Computed values

| Compound | Case | Method | Remark | Isotropic part of the ²⁹Si hyperfine tensor [MHz] | ²⁹Si anisotropic hyperfine parameter b (with A∥ = a + 2b) [MHz] |
|---|---|---|---|---|---|
| diamond cubic Si | F in an interstitial position paired with Au on a lattice site, charge 0, spin 1, about Cs symmetry, nucleus: Si with 3 Si at 2.33 to 2.34 Å and 1 Au at 2.43 Å, with the most spin, mean of 3 alike | r²SCAN on HSE06 geometries | the ground state is unsure; the isotropic part lacks core polarization | -52.1 | -16.8 |